Simulation summary

With r²SCAN+rVV10, we obtain for K3SbBr6 (P21/c) an EFG V_zz (Sb) of 1.66 ×10²¹ V/m², an asymmetry parameter of the electric field gradient at Sb of 0.44, a Sb quadrupolar coupling constant C_Q (absolute value) of 21.8 MHz and a highest Sb NQR frequency of 6.31 MHz.